Calculations on B₂H₆ on the 0.25 ML hcp-O (2×2) precovered Ru(0001) surface (associative (non-dissociative) adsorption at 0.99 nm⁻²) with vdW-DF2 (remark: at best metastable, as a reacted form is lower in r2SCAN+rVV10) yield a shortest adsorbate–surface H–Ru distance of 1.99 Å.